Simulation summary

| Compound | Symmetry | System | Functional | Remark | Result |
|---|---|---|---|---|---|
| rhombohedral MgSnAs2 | No. 160 | +1.5% uniaxial strain along [11-20] | PBEsol | - | strain-induced change in total energy 0.952 meV atom⁻¹; uniaxial tensile stress (negative in compression) 0.744 GPa |
| CsCl-type AgI | - | - | LDA | doubtful | electronic density of states near the Fermi level (within about 0.2 eV) 0.139 states/eV per atom |
| hexagonal ThCd2 | No. 191 | - | LDA | - | computed E_g 0.0 eV |
| rhombohedral Na2HfMoO6 | No. 146 | +1% uniaxial strain along [1-100] | PBEsol | - | lattice parameter along the a axis 5.541 Å; unit-cell parameter c 13.58 Å; calculated density 5.779 g/cm³; mean NN distance 2.021 Å; shortest bond length from Na to its first coordination sphere 2.401 Å; distance from sodium to the furthest atom in its first coordination sphere 2.427 Å |
| Zr3TeSe3S2 | R3 | - | PET-OMAD-S (machine-learned potential) | - | heat of formation -1.3 eV per atom |
| trigonal NbWSe3Te | No. 156 | +1% biaxial strain in the (0001) plane | rev-vdW-DF2 | - | lattice parameter along the a axis 3.470 Å; unit-cell parameter c 13.05 Å; calculated density 7.828 g/cm³; mean NN distance 2.617 Å; shortest bond length from Te to its first coordination sphere 2.738 Å; distance from tellurium to the furthest atom in its first coordination sphere 2.738 Å |
| orthorhombic AuCrSiO4 | No. 62 | - | PBE+U | - | magnetization M 0.4 Bohr magnetons per atom |
| Ge2HfTiO6 | P4/mmm | - | PBE | - | CBM effective mass 0.27 m₀ |